crystal; system; functional; remark; d_Si-F [Å]; minimum Si–Si bond length [Å]; longest Si-Si bond distance [Å]; Si–N bond length to the adsorbate [Å]
F-covered Si(100)-p(2×1) with all dimers doubly occupied (one F per dimer Si); "surface Si atom (bonded to F and 3 Si, and to N of the adsorbate; 1.2 Å below the adsorbate-free surface's top heavy atom) beside intact adsorbed Zr(NMe2)4, θ = 0.85 nm⁻²"; r²SCAN+rVV10; at best metastable, as a reacted form is lower; 1.95; 2.39; 2.51; 1.83